[transition-state theory on rev-vdW-DF2//r2SCAN+rVV10] rutile SnO2(110) with 4.7 nm⁻² terminal OH and 4.7 nm⁻² bridging OH, reaction O-H* + MoO2Cl2 → O-MoO2Cl* + HCl, surface cell area 1.29 nm², p = 10 Pa (remark: this method missed its lab check on sticking probabilities; sensitive to the slab's thickness): log10 of the net rate per site in s⁻¹, ignoring competing reactions (150 °C) = -0.1, log10 of the net rate per site in s⁻¹, ignoring competing reactions (250 °C) = -0.2, log10 of the net rate per site in s⁻¹, ignoring competing reactions (350 °C) = -0.2, log10 of the net rate per site in s⁻¹, ignoring competing reactions (450 °C) = -0.2
[transition-state theory on HSE06-D3(BJ)//r2SCAN+rVV10] methylated amorphous SiO2 (a model of SiOCH), with 2.8 Si-CH3 and 1.4 OH per nm², carrying the product of O-H* + WCl5 → O-WCl4* + HCl, reaction WCl4* + H2 → WHCl3* + HCl, 1.45 nm² cell, gas at 10 Pa (remark: not checked against measurements; one patch of a glass that a learned potential made; the reference surface relaxed to a lower form; the slab may have a lower form): log10 of the net rate per site in s⁻¹, ignoring competing reactions (150 °C) = -8.6, log10 of the net rate per site in s⁻¹, ignoring competing reactions (250 °C) = -6.5, log10 of the net rate per site in s⁻¹, ignoring competing reactions (350 °C) = -5.1, log10 of the net rate per site in s⁻¹, ignoring competing reactions (450 °C) = -4.0
[r2SCAN+rVV10] bare tungsten(110), reaction Hf(NMe2)4 → Hf(NMe2)3* + NMe2* (Hf(NMe2)4 = tetrakis(dimethylamido)hafnium) at a full inhibitor layer of (3-aminopropyl)triethoxysilane (bound by APTES → SiC7H18NO2* + C2H5O*; 1.3 per nm²), simulation cell cross-section 1.48 nm² (remark: an unconfirmed saddle; the reference layer relaxed to a lower form): reacting Hf-N distance at the transition state = 3.29 Å, reacting N-W distance at the transition state = 2.11 Å
[rev-vdW-DF2//r2SCAN+rVV10] Si(100)-(2×1), with one H on each dimer atom, carrying the product of Si-H* + Ru(C6H6)(chd) → Si-Ru(C6H6)(chd·H)*, reaction Ru(C6H6)(chd·H)* + H2 → RuH(C6H6)* + chd·H2, simulation cell cross-section 1.18 nm² (remark: not checked against measurements; a higher saddle may lie on the way; a lower path may exist; the saddle covers only part of the step): activation barrier (from the adsorbed state) = 0.96 eV, transition-state energy (relative to the separated reactants) = 0.88 eV
[r2SCAN+rVV10] native-oxide model for ruthenium consisting of a disordered RuO2 layer on Ru(0001) with 3.8 OH per square nanometre, reaction O-H* + HfCp(OMe)3 → O-Hf(OMe)3* + CpH (HfCp(OMe)3 = (cyclopentadienyl)trimethoxohafnium), simulation cell cross-section 1.57 nm² (remark: one patch of a glass that a learned potential made): H-C distance at the transition state (a bond that the reaction forms) = 1.20 Å, Hf-O distance at the transition state (a bond that the reaction forms) = 1.96 Å, O-H distance at the transition state (a bond that the reaction breaks) = 1.44 Å, lower bound on the transition state's imaginary frequency = 283 cm-1
[optB88-vdW//r2SCAN+rVV10] bare platinum(111), reaction Hf(NMe2)4 → Hf(NMe2)3* + NMe2* (Hf(NMe2)4 = tetrakis(dimethylamido)hafnium) at a full inhibitor layer of acetic acid (bound by AcOH → C2H3O2* + ½ H2; 7.2 per nm²), simulation cell cross-section 1.67 nm² (remark: not checked against measurements; a surface atom is drawn up, over an unknown barrier; from a constrained structure, not a true saddle; the inhibitors move aside, over an unknown barrier): transition-state energy (relative to the separated reactants) = 1.53 eV, activation barrier (from the adsorbed state) = 2.26 eV, shift of the transition-state energy by the inhibitor (inhibited less uninhibited surface, each at its best site) = 4.20 eV
[transition-state theory on r2SCAN+rVV10] clean c-TaN(100), distorted, reaction Hf(OiPr)4 → C12H27HfO4* + H* (by C-H scission, with the H going to the surface's N; Hf(OiPr)4 = tetraisopropoxohafnium), surface cell area 1.54 nm², p = 10 Pa (remark: this method missed its lab check on sticking probabilities; a structure isn't fully relaxed; the ideal slab's distortion is peculiar to this cell; with estimated vibrations): log10 of the prefactor of the reaction from the adsorbed state in s⁻¹ (250 °C) = 12.1, log10 of the rate constant of the reaction from the adsorbed state in s⁻¹ (250 °C) = 0.0
[transition-state theory on rev-vdW-DF2//r2SCAN+rVV10] bare Cu(111), bis(hexafluoroacetylacetonato)copper adsorbed on a full inhibitor layer of butanethiol (bound by BuSH → C4H9S* + ½ H2; 6.1 per nm²), 1.48 nm² cell, gas at 10 Pa (remark: not checked against measurements; with estimated vibrations): log10 of the equilibrium fractional coverage by the intact molecule, ignoring reactions (250 °C) = -5.5
[transition-state theory on r2SCAN+rVV10] model native oxide of W: a-WO3, 4.1 OH nm⁻², tricarbonyl(trimethylenemethane)ruthenium adsorbed on a full inhibitor layer of 3-hexyne (bound by hexyne + H* → C6H11*; 2.7 per nm²), surface cell area 1.46 nm², p = 10 Pa (remark: not checked against measurements; one patch of a glass that a learned potential made; with estimated vibrations): log10 of the equilibrium fractional coverage by the intact molecule, ignoring reactions (250 °C) = -7.8
[HSE06-D3(BJ)//r2SCAN+rVV10] monoclinic HfO2(-111) chlorinated to 2.3 Cl/nm² at terminal sites and 6.9 Cl/nm² at bridging sites, reaction Mo(CO)6 → Mo(CO)5* + CO, simulation cell cross-section 1.31 nm² (remark: r2SCAN+rVV10 missed its lab check on barriers; includes the strain of a crowded layer): activation barrier (from the adsorbed state) = 1.42 eV, transition-state energy (relative to the separated reactants) = 0.80 eV
[transition-state theory on r2SCAN+rVV10] amorphous Si3N4 surface with 4.3 NH2 nm⁻² and 4.3 NH nm⁻², reaction [C8H17O3P]H* + Ru(EtCp)2 → [C8H17O3P]Ru(EtCp)* + EtCpH (Ru(EtCp)2 = bis(ethylcyclopentadienyl)ruthenium) at a full inhibitor layer of octylphosphonic acid (bound by OctPO3H2 + NH2* → PC8H18O3* + NH3; 4.3 per nm²), less one molecule per cell,, surface cell area 1.16 nm², p = 10 Pa (remark: not checked against measurements; from a constrained structure, not a true saddle; its edge-sharing tetrahedra may be unusually reactive; one patch of a glass that a learned potential made; the product can fall back, so it assumes a further step that takes 1 s; the reference layer relaxed to a lower form; the separated products may be too high; the slab has a lower form; with estimated vibrations): log10 of the net rate per site in s⁻¹, ignoring competing reactions (150 °C) = -25.4, log10 of the net rate per site in s⁻¹, ignoring competing reactions (250 °C) = -22.9, log10 of the net rate per site in s⁻¹, ignoring competing reactions (350 °C) = -18.7
[transition-state theory on r2SCAN+rVV10] m-ZrO2(-111) hydroxylated with 4.5 bridging OH nm⁻², tricarbonyl(trimethylenemethane)ruthenium adsorbed on a full inhibitor layer of ethanol (bound by EtOH + OH* → C2H5O* + H2O; 4.5 per nm²), less one molecule per cell,, simulation cell cross-section 1.33 nm² (remark: not checked against measurements; with estimated vibrations): Arrhenius activation energy of molecular desorption (250 °C) = 0.83 eV, log10 of the prefactor of molecular desorption in s⁻¹ (250 °C) = 17.4, log10 of the rate constant of molecular desorption in s⁻¹ (150 °C) = 7.5, log10 of the rate constant of molecular desorption in s⁻¹ (250 °C) = 9.4, log10 of the rate constant of molecular desorption in s⁻¹ (350 °C) = 10.7
[optB88-vdW//r2SCAN+rVV10] bare TiN(100), reaction Ru(EtCp)(NC4H4) → C11H12NRu* + H* (by C-H scission, with the H going to the surface's N; Ru(EtCp)(NC4H4) = (ethylcyclopentadienyl)(pyrrolyl)ruthenium), 1.16 nm² cell (remark: r2SCAN+rVV10 missed its lab check on barriers; a lower, reacted state exists; crowded by its periodic images): activation barrier (from the adsorbed state) = 1.10 eV
[transition-state theory on optB88-vdW//r2SCAN+rVV10] bare ruthenium(0001), tricarbonyl(trimethylenemethane)ruthenium adsorbed on a full inhibitor layer of 1,3-diisopropylimidazol-2-ylidene (bound by IiPr → C9H15N2* + ½ H2; 1.9 per nm²), surface cell area 1.57 nm², p = 10 Pa (remark: not checked against measurements; with estimated vibrations): log10 of the equilibrium fractional coverage by the intact molecule, ignoring reactions (250 °C) = -8.8
[optB88-vdW//r2SCAN+rVV10] bare molybdenum(110), tricarbonyl(cycloheptatriene)molybdenum adsorbed on a full inhibitor layer of acetic acid (bound by AcOH → C2H3O* + O* + ½ H2; 3.9 per nm²), simulation cell cross-section 1.54 nm² (remark: not checked against measurements): molecular adsorption energy (negative if bound) = -0.93 eV
[transition-state theory on optB88-vdW//r2SCAN+rVV10] Si0.5Ge0.5(100), with OH on each dimer's Si and H on its Ge, on alternate sides of the row, tricarbonyl(trimethylenemethane)ruthenium adsorbed, 1.22 nm² cell, gas at 10 Pa (remark: not checked against measurements; one random arrangement of the alloy): log10 of the equilibrium fractional coverage by the intact molecule, ignoring reactions (250 °C) = -7.4